{"compound": "Ba2AgIn2", "space_group": "C2/m", "system": "(010) surface, 5.2 Å film", "method": "HISS", "electronic DOS in a window of about ±0.2 eV centered on the Fermi energy [states/eV per atom]": 0.669}
{"compound": "Al1 Pd1 Pt2 Ti3 Zn2", "space_group": "Amm2, no. 38", "system": "(010) slab, 6.4 Å film", "method": "r2SCAN", "electronic DOS in a window of about ±0.2 eV centered on the Fermi energy [states/eV per atom]": 0.986}
{"compound": "Ga3 Mg1 Ni4", "space_group": "R-3m, no. 166", "method": "PBEsol", "electronic DOS in a window of about ±0.2 eV centered on the Fermi energy [states/eV per atom]": 0.439, "G_VRH [GPa]": 53.57, "polycrystalline Young's modulus (Hill) [GPa]": 143.6, "single-crystal elastic constant C11 [GPa]": 259.0, "single-crystal elastic constant C12 [GPa]": 114.4, "single-crystal elastic constant C13 [GPa]": 87.59}
{"compound": "GdCu2Si2", "space_group": "I4/mmm", "system": "(100) surface, 5.9 Å film", "method": "PBEsol", "remark": "doubtful", "electronic DOS in a window of about ±0.2 eV centered on the Fermi energy [states/eV per atom]": 0.687}
{"compound": "Ag4 Pt7", "space_group": "C2/m, no. 12", "system": "(100) slab, 8.9 Å film", "method": "PBEsol", "electronic DOS in a window of about ±0.2 eV centered on the Fermi energy [states/eV per atom]": 0.918}
{"compound": "O1 Sc3", "space_group": "R-3c, no. 167", "system": "(10-10) slab, 8.1 Å film", "method": "PBEsol", "electronic DOS in a window of about ±0.2 eV centered on the Fermi energy [states/eV per atom]": 1.232}
{"compound": "Rh2 Sr1", "space_group": "P6_3/mmc, no. 194", "system": "(10-10) slab, 14.0 Å film", "method": "LDA", "electronic DOS in a window of about ±0.2 eV centered on the Fermi energy [states/eV per atom]": 1.174}
{"compound": "NbCoP", "space_group": "P-62m", "system": "(10-10) surface, 5.2 Å film", "method": "PBEsol", "electronic DOS in a window of about ±0.2 eV centered on the Fermi energy [states/eV per atom]": 1.345}